Calculated properties

## ordered Mg0.375Zn0.625O [P3m1], P3m1-ordered, unlike-pair fraction 25%
rSCAN results
remark: doubtful: it includes the strain energy of another functional's geometry
relative energy taking the P3m1 atomic ordering with 38% unlike-species pairs as zero: 1.446 meV/atom